Computed values

Within G0W0 from r2SCAN, tetragonal calcium iron oxide (CaFeO2) (space group P-421m) (start: r²SCAN) is found to have a QP gap E_g from r2SCAN-based G0W0 of 1.92 eV, a spin-conserving E_g^dir (G0W0/r²SCAN) of 1.98 eV, an exchange splitting of the conduction band minimum from G0W0 on top of r2SCAN of 0.00 eV and a VBM spin splitting from G0W0 with an r2SCAN starting point of 0.00 eV.

Within G0W0 from r2SCAN, trigonal NiGeTeO6 (space group P312) (start: r²SCAN) is found to have a QP gap E_g from r2SCAN-based G0W0 of 3.86 eV, a spin-conserving E_g^dir (G0W0/r²SCAN) of 3.89 eV, an exchange splitting of the conduction band minimum from G0W0 on top of r2SCAN of 0.00 eV and a VBM spin splitting from G0W0 with an r2SCAN starting point of 0.00 eV.

Within G0W0 from r2SCAN, YCrO3 (space group Pnma) (start: r²SCAN) is found to have a QP gap E_g from r2SCAN-based G0W0 of 3.88 eV, a spin-conserving E_g^dir (G0W0/r²SCAN) of 3.92 eV, an exchange splitting of the conduction band minimum from G0W0 on top of r2SCAN of 0.00 eV and a VBM spin splitting from G0W0 with an r2SCAN starting point of 0.00 eV.